First-principles data

- elementary step COH* + * → CO* + H* on C54-TiSi2(111) with Si termination: harmonic transition-state theory on rev-vdW-DF2 (remark: this method missed its lab check on barriers) log10 of the forward rate constant in s⁻¹ (200 °C) 8.4, log10 of the forward rate constant in s⁻¹ (300 °C) 9.2, log10 of the forward rate constant in s⁻¹ (400 °C) 9.7, log10 of the backward rate constant in s⁻¹ (300 °C, per site at unit coverages) -1.5
- InGaZnO4 (space group P2/m), interstitial N, with its cations ordered, net spin 0 μB at charge +3 and 1 μB at charge +2: DFT-r2SCAN (remark: an unsure charge correction; this method missed its lab check) transition level above valence band (+3/+2) 0.02 eV, transition level below conduction band (+3/+2) 1.78 eV
- Mg at the Σ13 symmetric tilt grain boundary of bcc Mo with boundary plane (510) and tilt axis [001], substituting for Mo 2.2 Å from the boundary plane, one solute atom per 0.76 nm²: DFT-r2SCAN (remark: this method missed its lab check) segregation energy from a substitutional site in bulk Mo (negative if bound) -0.20 eV
- gaseous RhOI2⁺, triplet, rearranged, cation of: diiodooxorhodium: PBE0-D3(BJ)//ωB97X-D3(BJ) (remark: the singlet is spin-contaminated, so the true gap is probably about twice this) electronic energy of the singlet relative to the triplet 0.31 eV
- interstitial O in amorphous In-Zn oxide (In:Zn = 1:5), at a site where it rests at charge 0 as a peroxide ion, with O bonded to In at 2.19 Å, Zn at 2.32 Å, and O bonded to Zn at 1.99 Å, Zn at 2.02 Å, In at 2.34 Å: HSE06 (relaxed in HSE06) (remark: a learned potential made the glass; not checked against measurements, and a related check on crystals missed; one site in one model) transition level below conduction band (-1/-2) 1.08 eV, transition level above valence band (-1/-2) 0.98 eV
- the gas-phase reaction AlCl2(NEtMe) → AlCl(NEtMe) + Cl: a collision-limit estimate on ωB97M(2)//PBE0-D3(BJ) (remark: not checked against measurements) log10 of an upper bound on the high-pressure rate constant in s⁻¹ (200 °C) -37.9, log10 of an upper bound on the high-pressure rate constant in s⁻¹ (300 °C) -28.3, log10 of an upper bound on the high-pressure rate constant in s⁻¹ (400 °C) -21.6
- CH2C(CH)CH2 adsorbate on the mixed molybdenum/nitrogen termination of beta-Mo2N(001): rev-vdW-DF2 (remark: this method missed its lab check; the program warned about an electronic state) formation energy (against CH4(g) and H2(g)) 2.30 eV
- elementary step Si2H6* + Cl* → SiH3SiH2* + HCl* on Ni/Si-terminated NiSi(111): optB88-vdW//rev-vdW-DF2 (remark: the same calculation in rev-vdW-DF2 missed its lab check) activation barrier from the separately adsorbed reactants 1.19 eV
- Hhfac adsorbed on Ir(211), Hhfac: hexafluoroacetylacetone (enol): RPBE//rev-vdW-DF2 (remark: the same calculation in rev-vdW-DF2 missed its lab check) adsorption energy (negative if bound) -0.77 eV, formation energy (against H2O(g), CH4(g), HF(g) and H2(g)) 10.56 eV
- bare anatase TiO2(101), ordered monolayer of the thiol C12H26S (R-SH → RS* + H*, R = dodecyl, H* on a surface anion): BEEF-vdW on rev-vdW-DF2 geometries (remark: this kind of calculation missed its lab check; at one density or more, protons moved, so the layer isn't quite the equation's product) packing density with the lowest energy per molecule (out of 2.58, 3.45 and 5.17) 2.58 molecules/nm²
- bare Ag(111), ordered monolayer of the phosphonic acid C4H11O3P (R-PO(OH)2 → RPO3H* + ½ H2, R = butyl): BEEF-vdW on rev-vdW-DF2 geometries (remark: this kind of calculation missed its lab check) packing density with the lowest energy per molecule (out of 3.47, 3.97 and 4.63) 3.97 molecules/nm²
- a 6-atom Co cluster on Pt(111), unreacted with the surface: RPBE (remark: the same calculation in r2SCAN+rVV10 missed its lab check) energy of the heaped or upright form less the flat-lying form 0.51 eV
- HfO2 in space group Pca2₁ (No. 29), clamped to the polar phase's (111) plane at +1% biaxial strain, in its own lowest orientation: DFT-PBEsol (remark: not checked against measurements) calculated band gap 4.35 eV
- gas-phase electron-impact dissociative ionization Sb(SH) + e⁻ → Sb⁺ + SH + 2e⁻: B2GP-PLYP-D3(BJ)//ωB97X-D3(BJ) (remark: not checked against measurements; an atom's spin-orbit lowering may be too small) thermochemical threshold energy at 0 K 10.95 eV
- orthorhombic Pca2_1 ZrO2 with La and Ti on 6.25% and 3.12% of the cation sites and compensating V_O on 1.56% of the O sites, stress-free, one quasi-random Zr29La2TiO63 cell, uniform polarization reversal with the polar and spacer layers swapping roles: r²SCAN+rVV10 mean travel of the anions relative to the cations 0.519 Å, effective charge of an anion over its travel -1.97 e
- Er-doped wurtzite AlN with Er on 16.7% of cation sites, stress-free, one quasi-random Al40Er8N48 cell, uniform polarization reversal through the layered hexagonal structure: DFT (LDA) (remark: not checked against measurements) switching barrier 185.7 meV per formula unit, energy of the reversed state relative to the start, with the dopants left in place 4.1 meV per formula unit, spontaneous polarization (half the charge switched along c) 121.6 μC/cm²